compound; symmetry; system; theory; wire-grid extinction ratio (ER) at λ = 193 nm [dB]; optical transmission through the wire-grid polarizer (WGP) at 193 nm [%]
Al5Se8; F-43m; gap: HSE06, wavelength: 193, period: 100, width: 30, height: 300; Meep, on r²SCAN+rVV10; 53.5; 11
Au3BaCd2; Pnma, no. 62; -; Meep, on r²SCAN; 6.3; 19